With PET-OMat-S (machine-learned potential), we obtain for Al5P3BiSb (R3m, no. 160) an elastic constant C44 of 29.53 GPa, a Poisson's ratio (Hill average) of 0.276, a longitudinal speed of sound in a polycrystal of 5.202 km/s, a transverse speed of sound in a polycrystal of 2.893 km/s and an elastic Debye temperature of 329.2 K.

Calculations on In3Al3P5Bi (P3m1, no. 156) with PET-MAD-S 1.6 (machine-learned potential) yield an elastic constant C44 of 26.05 GPa, a Poisson's ratio (Hill average) of 0.307, a longitudinal speed of sound in a polycrystal of 4.827 km/s, a transverse speed of sound in a polycrystal of 2.546 km/s and an elastic Debye temperature of 291.4 K.

Calculations on MgCdZnTe3 (R3m, no. 160) with PET-OMAD-S (machine-learned potential) yield an elastic constant C44 of 12.50 GPa, a Poisson's ratio (Hill average) of 0.337, a longitudinal speed of sound in a polycrystal of 3.422 km/s, a transverse speed of sound in a polycrystal of 1.696 km/s and an elastic Debye temperature of 178.8 K.

Calculations on Hf2CuGe (P4/mmm, no. 123) with MACE-MPA-0 (machine-learned potential) yield an elastic constant C44 of 76.51 GPa, a Poisson's ratio (Hill average) of 0.335, a longitudinal speed of sound in a polycrystal of 3.929 km/s, a transverse speed of sound in a polycrystal of 1.959 km/s and an elastic Debye temperature of 253.1 K.

With PET-MAD-S 1.6 (machine-learned potential), we obtain for AgAuZnGeTe4 (I-4, no. 82) an elastic constant C44 of 23.09 GPa, a Poisson's ratio (Hill average) of 0.341, a longitudinal speed of sound in a polycrystal of 3.269 km/s, a transverse speed of sound in a polycrystal of 1.606 km/s and an elastic Debye temperature of 172.3 K.

With PET-OMAD-S (machine-learned potential), we obtain for Ti4GeC2P (P-6m2, no. 187) an elastic constant C44 of 150.0 GPa, a Poisson's ratio (Hill average) of 0.231, a longitudinal speed of sound in a polycrystal of 7.709 km/s, a transverse speed of sound in a polycrystal of 4.560 km/s and an elastic Debye temperature of 646.1 K.

Calculations on LaHF2 (R3m, no. 160) with PET-MAD-S 1.6+D3(BJ) (machine-learned potential) (remark: doubtful: it relaxed to a cell whose proportions differ from the given one's by over 8%) yield an elastic constant C44 of 24.16 GPa and a Poisson's ratio (Hill average) of 0.295.

Calculations on Sc2Hf2BiSb (I4mm, no. 107) with PET-OMat-S (machine-learned potential) yield an elastic constant C44 of 25.25 GPa, a Poisson's ratio (Hill average) of 0.333, a longitudinal speed of sound in a polycrystal of 3.671 km/s, a transverse speed of sound in a polycrystal of 1.836 km/s and an elastic Debye temperature of 214.1 K.